DFT results

compound; symmetry; case; functional; result
(110)-oriented tetragonal LaYAuZn surface; P4mm, #99; film thickness 5.1 Å; r2SCAN+SOC; surface energy 1.00 J/m2
orthorhombic MgSeO₄; Pnma, #62; substitutional P on the O site (P_{O}) (site 3 of 3), 1 in every 32 substituted; HSE; "lattice parameter a 8.978 Å; b lattice parameter 7.000 Å; c 5.122 Å; mean shortest interatomic distance from the doping site 2.182 Å; volumetric strain based on volume per atom 6.340 %"
rhombohedral Sr₄IrO₆; R-3c, #167; substitutional Rh on the Ir site (Rh_{Ir}), 1 in every 4 substituted; mTASK; "total spin moment ms of the cell 4 μB; largest local spin magnetic moment μ_spin 0.894 μB"
Ca2Ru3O8; C2/m; -; HSE; largest local spin magnetic moment μ_spin 1.356 μB
MgLa₂P₂; -; slab cut parallel to the (100) plane, ca. 12 Å thick, in the ordered crystal's own setting; GGA-PBEsol; calculated Eg 0.00 eV
(100)-oriented tetragonal YbNi₂Si₂ surface; I4/mmm, #139; film thickness 5.8 Å; r²SCAN; "mean nearest-neighbor separation 2.370 Å; film thickness (nucleus to nucleus) 4.089 Å; shortest nearest-neighbor distance 2.187 Å"
MoGeO2; R-3m; (11-20) surface, 4.2 Å film; PET-MAD-S 1.6 (machine-learned potential); surface energy 1.27 J/m2
hexagonal AuAg₂; P-62m, #189; substitutional Cu on the Au site (Cu_{Au}) (site 1 of 2), 1 in every 9 substituted; r²SCAN; "lattice parameter a 7.999 Å; c 2.820 Å; mean distance between the dopant and its 11 nearest neighbours 2.783 Å; volumetric strain based on volume per atom -1.298 %"
Nb4B2SnAs; P-6m2; -; PBEsol+DMFT; "highest long-lived on-site d-electron moment in the paramagnetic (PM) phase 0.056 μB; largest instantaneous d-shell magnetic moment 1.706 μB"
tetragonal Sc₂MoSi₂; P4/mbm, #127; -; r2SCAN+SOC; calculated Eg 0.00 eV
monoclinic HgZn₅Se₃Te₃; Cm, #8; substitutional I on the Te site (I_{Te}) (site 2 of 3), 1 in every 9 substituted; r²SCAN; "lattice parameter a 15.67 Å; b lattice parameter 4.231 Å; c 10.14 Å; mean distance between the dopant and its 4 nearest neighbours 2.868 Å; volumetric strain based on volume per atom 1.474 %"
(001)-oriented tetragonal ZrNi₄P₂ surface; P4₂/mnm, #136; film thickness 7.1 Å; LDA; density of electronic states g(E) within roughly 0.2 eV on either side of the Fermi level 0.773 states/eV per atom
tetragonal La₄SnPb₃O₄; I4mm, #107; -; rev-vdW-DF2; ΔH_mix relative to LaSnO (P4/nmm) and LaPbO (P4/nmm) 1.730 meV per atom
Sc4ZrZn; P4/mmm; -; HISS; calculated Eg 0.00 eV
tetragonal Ba₂NdCu₂NbO₈; P4/mmm, #123; substitutional Sr on the Ba site (Sr_{Ba}), 1 in every 4 substituted; GGA-PBEsol; "lattice parameter a 3.926 Å; c 11.70 Å; mean distance between the dopant and its 12 nearest neighbours 2.879 Å; volumetric strain based on volume per atom -1.150 %"
orthorhombic Co₆Al₅Ge; Cmmm, #65; substitutional Cu on the Co site (Cu_{Co}) (14-fold site), doped with 16.7% copper; HSE; "density of electronic states g(E) within roughly 0.4 eV on either side of the Fermi level 0.206 states/eV per atom; spin polarisation of the electronic states near the Fermi level -2.07 %; total spin moment ms of the cell 4.555 μB; largest local spin magnetic moment μ_spin 1.247 μB"